Computed values

- TiIrGe (100) (space group #62): r²SCAN electron work function 3.56 eV